Simulation summary

r2SCAN+rVV10 gives a surface Ta atom (bonded to 2 H and 10 Ta, and to C and Si of the adsorbate; 0.2 Å above the adsorbate-free surface's top heavy atom) beside the adsorbed product of the step SiHMe3 → SiMe3* + H* on bare Ta(110) (coverage 0.81 per nm²) (remark: the product may have lower forms) a shortest Ta–H bond of 2.03 Å, a max. Ta-H bond distance of 2.17 Å, a Ta-Ta bond length (min) of 2.83 Å, a largest bonded Ta–Ta distance of 3.39 Å, a length of the Ta-C bond to the adsorbed species of 2.64 Å and a length of the Ta-Si bond to the adsorbed species of 2.78 Å.